When MgGe2TiTe5 (space group P3m1) (+2.25% shear strain between [1-100] and [0001]) is calculated with LAK, the net magnetization is 0.03 μ_B/atom. We ran PBEsol on karelianite (V₂O₃) ((0001) in-plane biaxial strain of -0.75%) and found that its net magnetization is 0.43 μ_B/atom.